DFT results

r2SCAN+rVV10 gives (Gd_Hf, V_O) defect pair at the 180° domain wall parallel to (100) in the polar orthorhombic Pca2₁ phase of HfO$_{2}$ (tetragonal order reversed, polar layers in registry, q = +1 e, defect sites (0, 0, 0) and (0.25, -0.25, 0.25) referred to the non-polar parent cell, O site with CN = 3, 1 defect / 51 Å² of wall) a shortest bond of Gd (at its best place at the wall) of 2.16 Å, a Bader charge of Gd (at its best place at the wall) of 2.19 e, a shortest bond of Gd (in its preferred domain) of 2.13 Å and a Bader charge of Gd (in its preferred domain) of 2.17 e.